Computed values

- hexagonal Ca$_{3}$GeO$_{5}$ in P6$_{3}$mc, #186: DFT-r2SCAN lattice thermal conductivity κ$_{a}$ at room temperature from r2SCAN BTE calculations 4.37 W/(m·K), b-axis lattice thermal conductivity at room temperature from the Boltzmann transport equation with r2SCAN 4.37 W/(m·K), κ$_{L}$,c(300 K) from DFT (r2SCAN) + phonon BTE 4.26 W/(m·K), phonon mean free path at 50% cumulative lattice thermal conductivity at room temperature (BTE, r2SCAN) 21.6 nm, Tr(κ$_{L}$)/3 of the isotopically pure material at room temperature (BTE, r2SCAN functional) 4.37 W/(m·K), proportion of heat-carrying phonon scattering due to four-phonon interactions in an r2SCAN BTE calculation at room temperature 6.2 %
- monoclinic BiSc$_{3}$S$_{6}$ in P2$_{1}$/m, #11: DFT-r2SCAN lattice thermal conductivity κ$_{a}$ at room temperature from r2SCAN BTE calculations 1.00 W/(m·K), b-axis lattice thermal conductivity at room temperature from the Boltzmann transport equation with r2SCAN 2.43 W/(m·K), κ$_{L}$,c(300 K) from DFT (r2SCAN) + phonon BTE 1.39 W/(m·K), phonon mean free path at 50% cumulative lattice thermal conductivity at room temperature (BTE, r2SCAN) 5.3 nm, Tr(κ$_{L}$)/3 of the isotopically pure material at room temperature (BTE, r2SCAN functional) 1.61 W/(m·K), proportion of heat-carrying phonon scattering due to four-phonon interactions in an r2SCAN BTE calculation at room temperature 10.3 %
- MgAl2SiN4 in I-42m: DFT-r2SCAN lattice thermal conductivity κ$_{a}$ at room temperature from r2SCAN BTE calculations 125.91 W/(m·K), b-axis lattice thermal conductivity at room temperature from the Boltzmann transport equation with r2SCAN 125.91 W/(m·K), κ$_{L}$,c(300 K) from DFT (r2SCAN) + phonon BTE 119.09 W/(m·K), phonon mean free path at 50% cumulative lattice thermal conductivity at room temperature (BTE, r2SCAN) 169.7 nm, Tr(κ$_{L}$)/3 of the isotopically pure material at room temperature (BTE, r2SCAN functional) 131.76 W/(m·K), proportion of heat-carrying phonon scattering due to four-phonon interactions in an r2SCAN BTE calculation at room temperature 1.8 %
- double perovskite Sr$_{2}$InTaO$_{6}$: DFT-r2SCAN lattice thermal conductivity κ$_{a}$ at room temperature from r2SCAN BTE calculations 4.03 W/(m·K), b-axis lattice thermal conductivity at room temperature from the Boltzmann transport equation with r2SCAN 3.96 W/(m·K), κ$_{L}$,c(300 K) from DFT (r2SCAN) + phonon BTE 4.16 W/(m·K), phonon mean free path at 50% cumulative lattice thermal conductivity at room temperature (BTE, r2SCAN) 26.7 nm, Tr(κ$_{L}$)/3 of the isotopically pure material at room temperature (BTE, r2SCAN functional) 4.07 W/(m·K), proportion of heat-carrying phonon scattering due to four-phonon interactions in an r2SCAN BTE calculation at room temperature 9.0 %